Compound	Symmetry	Case	Method	Lattice thermal conductivity within one 100 nm grain (a) [W/(m K)]	Lattice thermal conductivity within one 100 nm grain (b) [W/(m K)]	Lattice thermal conductivity within one 100 nm grain (c) [W/(m K)]
Ag₃Ho₂CsTe₅	No. 63	temp. 300 K	r2SCAN+rVV10	0.73	0.43	0.55
CrYGeO₅	No. 55	temp. 600 K	r2SCAN+U	2.7	3.9	3.4
PrCrTeO6	P-31c	at 300 K	r2SCAN+U	6.0	6.0	4.7
LuY7O12	I212121	at 300 K	DFT-r2SCAN	5.0	5.0	4.8
AlVO4	C2/m	at 600 K	DFT-r2SCAN	4.8	7.4	3.8
gadolinium thiophosphate	No. 142	temp. 600 K	DFT-r2SCAN	0.73	0.73	0.83
monoclinic gadolinium tungstate	-	temp. 600 K	DFT-r2SCAN	1.2	1.2	1.1
K₂Cs₂TeO₅	No. 136	temp. 300 K	DFT-r2SCAN	0.62	0.62	0.88
catamarcaite Cu₆GeWS₈	-	temp. 600 K	DFT-r2SCAN	1.6	1.6	1.4
AgLaO₂	No. 194	temp. 600 K	DFT-r2SCAN	2.9	2.9	4.1
RhGaZn₃O₆	No. 160	temp. 300 K	DFT-r2SCAN	21	21	4.7
KDy2Cl7	P21/c	at 300 K	r2SCAN+rVV10	0.69	0.58	0.28
Zn2Sn3O8	P63mc	at 600 K	DFT-r2SCAN	3.5	3.5	1.8
Ca2RhSbO6	P21/c	at 600 K	DFT-r2SCAN	2.9	3.1	2.7
Ga₅AgSe₈	No. 5	temp. 600 K	DFT-r2SCAN	0.90	0.98	0.86
Ga₂BaSiSe₆	No. 1	temp. 300 K	r2SCAN+rVV10	0.70	0.77	0.69